Simulation summary

Crystal	Symmetry	Method	Remark	Highest optical phonon frequency at Γ [1/cm]
Sc4PAsBi2	P2/m	SevenNet-0 (machine-learned potential)	without LO-TO splitting	297